Crystal; Symmetry; System; Method; Remark; Oxygen-17 hyperfine interaction tensor eigenvalue closest to zero [MHz]; Intermediate-magnitude principal value of the ¹⁷O hyperfine tensor [MHz]; ¹⁷O A-tensor eigenvalue of largest magnitude [MHz]; Core-polarization contribution to the ¹⁷O isotropic hyperfine coupling constant [MHz]
monoclinic HfO2; P21/c; Al on Hf's site next to N on O's site, charge +3, spin 1/2, on the O site with 3 Hf at a mean 2.08 Å, about C1 symmetry, nucleus: O with 1 N at 1.35 Å and 2 Hf at 2.16 to 2.29 Å, 1.35 Å from the atom with the most spin; DFT-HSE06; -; 8.27; 10.6; -52.2; 14.3
α-quartz silicon dioxide; P3221; F–F defect pair (F_O–F_i), charge -1, spin 1/2, about C1 symmetry, nucleus: O with 2 Si at 1.61 to 1.65 Å, 1.65 Å from the atom with the most spin; DFT-HSE06; this charge is never the stable one; -51.8; -52.2; -64.4; 1.96